We ran HSEsol on orthorhombic PtZrGe(001) surface (Pnma) (3.8 Å slab) (remark: doubtful: it includes the strain energy of another functional's geometry) and found that its surface energy is 2.30 J/m².
When cubic CoFe12Ge3 (Pm-3m) is calculated with PBEsol, the lattice constant a is 5.629 Å.
We ran HSE06 on a cadmium-for-silver substitution (Cd_{Ag}) (next to 10 Ag) in tetragonal Ag5Sc (P4/mmm) (sublattice concentration 1/20) and found that its substitution energy is -0.36 eV.
When tetragonal Pt2Rh4Sc2B(101) surface (I4/mmm) (9.2 Å slab) is calculated with r2SCAN, the mean distance to the nearest neighbour is 2.216 Å, the distance between the film's outermost nuclei is 6.944 Å and the shortest distance between two atoms is 2.038 Å.
We ran optB88-vdW on a chlorine-for-sulfur substitution (Cl_{S}) (next to 3 Nb) in trigonal PtNbS4 (P-3m1) (sublattice concentration 1/16) (remark: doubtful: it includes the strain energy of another functional's geometry) and found that its substitution energy is -0.69 eV.
When a thin (11-20)-oriented layer of Au4LaBa (thickness: approx. 7 Å, indexing: ordered cell, substitution: Ag for outermost Au) is calculated with PBEsol, the work function is 3.42 eV.
We ran vdW-DF2 on the neutral calcium vacancy (V_{Ca}) in tetragonal Rh2CaGe2 (P4/nmm) (30-atom supercell, elemental reference states) (remark: doubtful: it includes the strain energy of another functional's geometry) and found that its formation energy is 2.42 eV.
When hexagonal ZnLi2Si(0001) surface (P63/mmc) (16.3 Å slab) is calculated with r2SCAN, the density of states within about 0.2 eV of the Fermi level is 0.083 states/eV per atom.
When orthorhombic NaO3(100) surface (Imm2) (9.3 Å slab) is calculated with HISS (remark: doubtful: it includes the strain energy of another functional's geometry), the surface energy is 0.21 J/m².
When tetragonal AgNiTi (I4mm) is calculated with TASK, the density of states within about 0.2 eV of the Fermi level is 0.360 states/eV per atom and the mean Fermi velocity is 4.483 10⁵ m/s.
When a neutral Ca-on-Mg antisite in Ca2MgZn3 (R-3m) (24-atom cell, from the pure elements) is calculated with PBEsol, the formation energy is 0.77 eV.
We ran HSE06 on orthorhombic Ta2Si3Ge (Amm2) and found that its volume is 14.9 Å³ per atom.
When Y2Se3 (C2/c) is calculated with HSE06, the calculated band gap is 2.17 eV.
When Sc3CuAg2Se6 (P-31m) is calculated with HSE06 (remark: doubtful: it includes the strain energy of another functional's geometry), the energy of mixing from ScCuSe2 and ScAgSe2 in the P-3m1 structure is 15.40 meV/atom.
When a neutral Cr-on-Ga antisite in CrGa4 (Im-3m) (25-atom cell) is calculated with PBEsol, the density of states within about 0.4 eV of the Fermi level is 0.320 states/eV per atom, the spin polarisation near the Fermi level is 21.95 %, the net spin moment of the cell is 2.944 μB and the largest spin moment on one atom is 2.859 μB.
We ran rMS-RPBEl on Ti6AlCdP (P-62c) and found that its calculated band gap is 0.00 eV.